DFT results

When iridium replacing hafnium (IrHf) in baddeleyite-type hafnium oxide (spin magnetic moments of 1 and 0 μB in charge states 0 and -1, respectively) is calculated with r²SCAN + one-dimensional multiphonon theory with HSE06 coupling (remark: other routes probably dominate; such values missed their lab check badly, and real capture can be far faster), the direct multiphonon capture cross-section at 300 K (electron capture at charge 0) is 3.3e-23 cm².

When the zinc vacancy (VZn) in ZnO (zinc oxide) (spin magnetic moments of 2 and 1 μB in charge states 0 and -1, respectively) is calculated with DD-r²SCAN + one-dimensional multiphonon theory with HSE06 coupling (remark: the carrier changes its orbital on the way; from an extrapolated curve; such values missed their lab check badly, and real capture can be far faster), the direct multiphonon capture cross-section at 300 K (electron capture at charge 0) is 2.3e-20 cm².

We ran r²SCAN + one-dimensional multiphonon theory with HSE06 coupling on hydrogen at an interstitial site (H$_{\mathrm{i}}$) in HfSiO$_{4}$ (hafnium silicate) (I4$_{1}$/amd, no. 141) (spin magnetic moments of 0 and 1 μB in charge states +1 and 0, respectively) (remark: one charge is never the lowest (negative U); the carrier changes its orbital on the way; one vibration describes it poorly; such values missed their lab check badly, and real capture can be far faster) and found that its direct multiphonon capture cross-section at 300 K (hole capture at charge 0) is 3.4e-17 cm².

We ran DD-r²SCAN + one-dimensional multiphonon theory with HSE06 coupling on C on Si's site next to interstitial H in beta-Si3N4 (P63/m) (net spin 0 μB at charge +1 and 1 μB at charge 0) (remark: one charge is never the lowest (negative U); one vibration describes it poorly; such values missed their lab check badly, and real capture can be far faster) and found that its direct multiphonon capture cross-section at 300 K (hole capture at charge 0) is 3e-22 cm².